B2GP-PLYP-D3(BJ)//ωB97X-D3(BJ) predicts that the splitting of a free CrO3 molecule into neutral CrO2 and O fragments (remark: not checked against measurements; the double hybrid and the other functionals disagree; spin-contaminated) has a bond dissociation energy at 0 K of 5.86 eV. r²SCAN+rVV10 predicts that an N atom (in C4H12NOSi; bonded to 2 C and Si; accepting an H bond from O) of the adsorbed product of the step O-SiMe2(NMe2)* + N2O → O-SiMe(NMe2)(OMe)* + N2 (earlier: SiMe2(NMe2)2 binds at O-H and loses NMe2 as HNMe2) on α-cristobalite SiO2(101) with 4.9 single silanols per nm² (coverage 0.61 per nm²) (remark: the product may have lower forms) has a shortest bond length N-C of 1.46 Å, a longest bond length N-C of 1.47 Å, a bond length N-Si of 1.73 Å, a hydrogen-bond length from H to its acceptor (accepted from O) of 1.69 Å and a height above the adsorbate-free surface's top heavy atom of 1.7 Å. DFT (r2SCAN) predicts that an O atom (bonded to 1 Ga and 2 Zn at 1.88 to 1.96 Å) in amorphous In-Ga-Zn oxide (In:Ga:Zn = 1:3:6) (defect-free, quenched sample 3) (remark: such values missed their lab check; a learned potential made the glass) has a quadrupole coupling C_Q of ¹⁷O of 2.28 MHz and a field-gradient asymmetry η of 0.86. PBE0-D3(BJ)//ωB97X-D3(BJ) gives the gas-phase reaction e + MoH2Cl2 → MoHCl2 + H⁺ + 2e (remark: not checked against measurements) a thermochemical threshold energy at 0 K of 16.04 eV. HSE06 ΔSCF on r²SCAN+rVV10 geometries gives an F atom (in C4F6; bonded to C; F-C 1.37 Å; one of 3 alike) of reacted hexafluorobutadiene (inserted into a surface Ge-Si bond) on H/Si0.5Ge0.5(100)-(2×1) with two H per dimer, one on each atom (adsorbed at an areal density of 0.82/nm²) (remark: its lab check passed, but had no case like this; one random arrangement of the alloy; other products may be lower) a core-level F 1s binding energy (from the vacuum level of the adsorbate-free surface, calibrated to one measured line) of 691.33 eV. rev-vdW-DF2 with HSE06 band edges predicts that Ar_i in beta-Si3N4 [P63/m] (each chemical potential set to the energy per atom of the pure element) (remark: a lower state may be missing; not checked against measurements) has a formation energy with Fermi level in mid gap of 3.04 eV and a most stable charge with Fermi level in mid gap of 0.00 e. LAK on r²SCAN geometries gives an O atom (bonded to 2 Ga and 1 Zn; 3.81 Å from the defect) at interstitial H (charge +1; as a hydroxyl; nearest metals Zn at 2.4 Å, In at 2.5 Å, In at 2.8 Å, Ga at 2.9 Å and Zn at 2.9 Å) in a-InGaZnO (In:Ga:Zn = 1:3:2) (remark: such values missed their lab check; a learned potential made the glass) a quadrupole coupling C_Q of ¹⁷O of 4.35 MHz. HSE06 on r²SCAN geometries predicts that an O atom (of a hydroxyl; neighbours Zn at 2.02 Å (which has 4 O), In at 2.19 Å (6 O); H at 0.993 Å; 0.99 Å from the defect) at interstitial H (charge -1; as a hydroxyl; nearest metals Zn at 2.5 Å, Zn at 2.5 Å, Zn at 2.6 Å, In at 2.6 Å and In at 2.6 Å) in amorphous In-Zn mixed oxide with a molar In-to-Zn ratio of 1:1 (remark: such values missed their lab check; a learned potential made the glass; metals trap two of the electrons, and in HSE06 such forms are almost never as stable as charge +1) has a quadrupole coupling C_Q of ¹⁷O of -5.67 MHz and a field-gradient asymmetry η of 0.55. transition-state theory on r²SCAN+rVV10 predicts that the reaction Si2H6(g) → Si2H5* + H* (dissociative adsorption) at the two atoms of one dimer (bare Si and bare Si) on bare Si(001)-(2×1) surface, biaxial strain −3.0% (in-plane supercell area 2.22 nm²) (remark: this method missed its lab check on barriers) has a log10 of the rate constant of crossing the barrier in s⁻¹ (from the adsorbed state, 800 °C) of 10.6 and a log10 of the rate constant of crossing the barrier in s⁻¹ (from the adsorbed state, 1000 °C) of 10.8. r²SCAN-D4//ωB97X-D3(BJ) gives the gas-phase ion-pair formation e⁻ + BCl2(OtBu) → BCl2⁻ + OtBu⁺ (rearranged) + e⁻ (remark: not checked against measurements) a thermochemical threshold energy at 0 K of 10.30 eV. optB88-vdW//rev-vdW-DF2 predicts that H atom transfer from adsorbed NH3 to the Si-terminated CoSi2(111) surface, leaving NH2* (remark: not checked against measurements) has a reaction energy (each species adsorbed separately) of -0.32 eV. PBE0-D3(BJ)/SMD//B3LYP-D4 predicts that HF2⁻-mediated Hf–O bond cleavage in the Hf(OH)3-OSi(OH)3 cluster model of hafnium silicate in aqueous solution (extra explicit waters: 3, etchant: 1 M, path: new group binds to the metal first) (remark: this method missed its lab check; includes the metal's uptake of water; the metal may hold too few waters; forms with a further bridge, which can be much lower, were left out) has a Gibbs energy of the third intermediate relative to the separated reactants (with the bond whole and a new group other than water on the metal, 25 °C) of -75.5 kJ/mol and a Gibbs energy of the product complex relative to the separated reactants (25 °C) of -81.8 kJ/mol. ωB97M-V//r²SCAN+rVV10 gives SiH2Cl2 adsorbed on the hydroxylated (10-10) surface of wurtzite ZnO carrying 3.0 terminal OH, 3.0 bridging OH and 3.0 H2O per nm² (coverage 0.75 per nm², reacted: split into SiOH3Cl (with OH from the surface, unbound) and Cl (on Zn), 1 Si-Cl bond opened) (remark: not checked against measurements; other products may be lower) a reactive adsorption energy from the gas (negative if exothermic) of -1.65 eV. rev-vdW-DF2 gives Ta(HN(CH3)2)(NH2) adsorbed on N-terminated ε-TaN(10-11) a shortest bond from adsorbate Ta to surface N of 2.03 Å, a shortest bond from adsorbate Ta to surface Ta of 2.83 Å, a shortest bond from adsorbate N to surface Ta of 2.44 Å, a longest Ta-N bond length within the adsorbate of 2.29 Å and a C-N bond length within the adsorbate of 1.48 Å. PBE0-D3(BJ)//ωB97X-D3(BJ) gives gaseous ZrF4(SMe2) (name: (dimethyl sulfide)tetrafluorozirconium) (remark: not checked against measurements) a vertical ionization energy of 10.05 eV, an adiabatic ionization energy (the cation is in loosely held pieces) of 8.86 eV, an adiabatic electron affinity (the anion is in loosely held pieces) of 0.58 eV and an anion vertical detachment energy (the anion is in loosely held pieces) of 4.07 eV. RPBE predicts that the Σ3 (111)[1-10] symmetric tilt grain boundary in fcc Ir (pulled along its normal at 0 K with the lateral lattice held, 12-site bicrystal 2.7 Å across at its narrowest with boundaries 13 Å apart) (remark: not checked against measurements) has a change in the ideal tensile strength from the perfect crystal's (that being pulled the same way in its smallest cell) of -10.1 %. rev-vdW-DF2 predicts that SiCl* dissociation to Cl* and Si* on the Mo(110) surface (remark: this method missed its lab check; the saddle is mainly another motion than the bond's breaking) has an activation barrier from the adsorbed reactant of 0.36 eV. r²SCAN+rVV10 gives vacancy-compensated HfO2:Al (space group Pca21, 12.5 at.% Al on a cation basis, 3.12% of O sites empty, dopants filling neighboring cation planes ⊥ c in turn) (mechanically free, Hf28Al4O62 cell, monodomain, long axis as 1, polarization as 3, sign of P taken from the fluorite reference) a clamped-ion piezoelectric constant e33 of 0.49 C/m², an internal-strain part of the piezoelectric constant e33 of -1.59 C/m² and a clamped-ion elastic constant C33 of 456 GPa. harmonic transition-state theory on optB88-vdW//rev-vdW-DF2 gives the decomposition of surface-bound CHCO to surface-bound CHC and oxygen adatom on Rh(111) (remark: the same calculation in rev-vdW-DF2 missed its lab check on barriers) a log10 of the forward rate constant in s⁻¹ (200 °C) of -7.3, a log10 of the forward rate constant in s⁻¹ (300 °C) of -3.9, a log10 of the forward rate constant in s⁻¹ (400 °C) of -1.5 and a log10 of the backward rate constant in s⁻¹ (300 °C, per site at unit coverages) of -0.8. RPBE//r²SCAN+rVV10 predicts that the reaction HexSH → C6H13S* + H* (by S-H scission; HexSH = hexanethiol) on bare Ru(0001) (1.01 nm² cell) (remark: not checked against measurements) has a reaction energy (from the separated reactants to the adsorbed products) of -1.71 eV. DFT (r2SCAN) predicts that indium at a substitutional gallium site at the extrinsic stacking fault on the (0001) plane in Ga1 N1 [P63mc] (charge state 0) has a Bader charge of In (on the site nearest the fault plane) of 1.56 e, a distance from In to its nearest atom (on the site nearest the fault plane) of 2.106 Å, a Bader charge of In (far from the fault) of 1.58 e, a distance from In to its nearest atom (far from the fault) of 2.106 Å and a relaxation volume (far from the fault) of 7.5 Å³. scalar-relativistic PBE0 predicts that the isolated neutral Mn–Sb diatomic system (ΔE = E_pair − ΣE_atom, lowest electronic state identified) (remark: not checked against measurements) has an interaction energy (0.7 Å apart) of 625.5 eV, an interaction energy (0.8 Å apart) of 387.5 eV, an interaction energy (0.9 Å apart) of 251.1 eV, an interaction energy (1 Å apart) of 164.9 eV, an interaction energy (1.1 Å apart) of 108.3 eV and an interaction energy (1.2 Å apart) of 70.75 eV. optB88-vdW//rev-vdW-DF2 gives the surface reaction MoBr2_ads + H_ads → MoBr_ads + HBr_ads on Si-terminated Mo3Si(110) (remark: this method puts whole depositions too far uphill) a reaction energy (each species adsorbed separately) of 1.25 eV. HSE06 on r²SCAN geometries gives an O atom (bonded to 3 In; to 3 In and 1 Zn without the defect; 2.61 Å from the defect) at an O vacancy (charge +2; the missing O was bonded to 2 In and 1 Ga; nearest metals In at 2.5 Å, Ga at 3.0 Å, In at 3.0 Å, Zn at 3.1 Å and In at 3.3 Å) in low-density amorphous structure of InGaZnO4 at 5.53 grams per cubic centimetre (remark: such values missed their lab check; a learned potential made the glass) a quadrupole coupling C_Q of ¹⁷O of 6.79 MHz.